{"formula": "Cr2F5", "sg": "C2/c", "xc": "DFT (PBEsol)", "ΔE_f [eV atom⁻¹]": -2.40}
{"formula": "Mg4CuGaO6", "sg": "P2/m", "xc": "DFT (PBEsol)", "ΔE_f [eV atom⁻¹]": -2.22}
{"formula": "ordered Mg0.6Zn0.4O", "sg": "Immm", "xc": "rSCAN", "remark": "doubtful: it includes the strain energy of another functional's geometry", "ΔE_f [eV atom⁻¹]": -2.46}
{"formula": "RuNi2Co3", "sg": "P3m1", "xc": "MACE-MPA-0 (machine-learned potential)", "ΔE_f [eV atom⁻¹]": 0.09}
{"formula": "In3AsSb2", "sg": "P3m1", "xc": "r2SCAN meta-GGA", "remark": "doubtful: it includes the strain energy of another functional's geometry", "ΔE_f [eV atom⁻¹]": -0.27}
{"formula": "ordered Zr0.5Ti0.5S2", "sg": "Pmmn", "xc": "DFT (PBE)", "ΔE_f [eV atom⁻¹]": -1.33}
{"formula": "TiSnSe4", "sg": "P-3m1", "xc": "DFT-LDA", "remark": "doubtful: it includes the strain energy of another functional's geometry", "ΔE_f [eV atom⁻¹]": -0.69}
{"formula": "Pd5PbSn", "sg": "R3m", "xc": "PET-MAD-S 1.6 (machine-learned potential)", "ΔE_f [eV atom⁻¹]": -0.29}